formula, symmetry, case, functional, average volume per atom [A^3/atom]
WSTe, R3m, -, PET-MAD-S 1.6+D3(BJ) (machine-learned potential), 21.1
In7PAs6, No. 160, [11-20] axis strained uniaxially by +1%, HISS, 27.6
Ba3RaF8, No. 221, -, r²SCAN+SOC, 20.3
GePbS4, No. 82, -, PET-MAD-S 1.6 (machine-learned potential), 27.7